First-principles data

CaPt2As in Pnma | r2SCAN+rVV10 | ΔE_f -0.85 eV atom⁻¹
CsCl-type LiAu in Pm-3m | r2SCAN meta-GGA | V/N 14.8 Å³/atom
tetragonal Hf2Ta2C3N in P4/mmm | r2SCAN meta-GGA | net spin moment 0.00 μ_B/atom
triclinic Ni11OsP4 in P1 | r2SCAN meta-GGA | ρ 9.10 g cm⁻³ | energy above the convex hull of competing phases 60 meV atom⁻¹ | E_coh 4.92 eV atom⁻¹ | DOS at the Fermi level 0.59 per eV per atom
rhombohedral Gd12Ga6Al10Hf3O48 in R-3 | HSE06 hybrid DFT | theoretical bandgap 5.15 eV
In11Ga12Ge2P23 in P3m1 | HSE06 hybrid DFT | ΔE_f -0.36 eV atom⁻¹
Hg2TeS in R3m | r2SCAN+rVV10 | net spin moment 0.00 μ_B/atom
monoclinic Ga5Al3SiO14 in Cm | r2SCAN meta-GGA | ρ 4.93 g cm⁻³ | energy above the convex hull of competing phases 39 meV atom⁻¹ | E_coh 5.59 eV atom⁻¹
Au2GaAlO4 in P-3m1 | the study of doping limits (r2SCAN, against HSE06's band edges) | p-type pinning level E_pin − E_VBM -1.45 eV | n-type Fermi-level pinning position below the conduction band edge 0.72 eV
cubic Na3Ca2Th3F18 in I-43m | r2SCAN+rVV10 | ΔE_f -4.05 eV atom⁻¹
orthorhombic La2IrSi3 in Fmmm | r2SCAN+rVV10 | shear modulus G 62 GPa | modulus of elasticity in tension 156 GPa
trigonal Ta12HgGa3SnC8 in P3m1 | r2SCAN, for its lowest face | surface energy 0.56 J/m2 | work function 4.79 eV
La2MoO6 in I41/acd | the study of doping limits (r2SCAN, against HSE06's band edges) | n-type Fermi-level pinning position below the conduction band edge 0.22 eV
orthorhombic ZnAl2P2S in Pmn21, start: r²SCAN | G0W0 from r2SCAN | smallest direct energy gap from single-shot GW with r²SCAN orbitals and eigenvalues 3.01 eV | r2SCAN-based G0W0 direct–fundamental gap difference 0.02 eV
Sc5Hf2Ta3Os10 in I4/mmm, (112) surface | r2SCAN meta-GGA | work function Φ 3.63 eV
SrAcS2 in R-3m | r2SCAN meta-GGA | theoretical bandgap 0.00 eV
orthorhombic LaTi3TaN5 in Pmmn | DFT (PBEsol) | B_0 249 GPa
NaLiCd2Al2F12 in P312 | r2SCAN+U, scaled to measurement | Mn²⁺ emission energy (r2SCAN+U) 2.33 eV
CsRu2Au2Ga4 in I4/mmm | r2SCAN+rVV10, with faces that a learned potential relaxed and DFT didn't | E_form of a 5 nm particle from MLFF-relaxed slabs not re-relaxed in DFT -0.052 eV atom⁻¹
tetragonal Cu9Te in P4/nmm | r2SCAN meta-GGA | shear modulus G 27 GPa | modulus of elasticity in tension 68 GPa
bixbyite alumina | DD-r2SCANH | smallest vertical gap relative to the band gap E_g, both from DD-r2SCANH 0.03 eV
hexagonal Hf2BTe in P63/mmc | r2SCAN meta-GGA | net spin moment 0.00 μ_B/atom
tetragonal BaMgSi4O10 in P4/ncc | r2SCAN meta-GGA | ρ 3.15 g cm⁻³ | energy above the convex hull of competing phases 35 meV atom⁻¹ | E_coh 6.25 eV atom⁻¹
trigonal NbAsS2 in P-3m1 | r2SCAN meta-GGA | B_0 34 GPa
orthorhombic Fe3Ge2O8 in Cmce | HSE06 hybrid DFT | highest magnetic moment on any atom 4.02 Bohr magnetons | μ_0M_s 0.00 T | energy by which FM order is favored over the best competing order -6 meV per magnetic atom
cubic LiScAg2 in Fm-3m | r2SCAN meta-GGA | net spin moment 0.00 μ_B/atom
triclinic Be6PbGe5P12 in P1 | r2SCAN meta-GGA | ΔE_f -0.29 eV atom⁻¹
hexagonal NaBC6 in P-6 | r2SCAN meta-GGA | ρ 1.96 g cm⁻³ | energy above the convex hull of competing phases 56 meV atom⁻¹ | E_coh 6.69 eV atom⁻¹ | DOS at the Fermi level 0.00 per eV per atom
triclinic CsK4NaIn2NHS5 in P1 | r2SCAN+rVV10 | B_0 22 GPa
Cu5In17Se28 in P1 | r2SCAN+rVV10 | V/N 26.2 Å³/atom
monoclinic CsKSiAs2 in C2/m | r2SCAN+rVV10 | net spin moment 0.00 μ_B/atom
Sr2MgCrO6 in Fm-3m | r2SCAN+U | B_0 148 GPa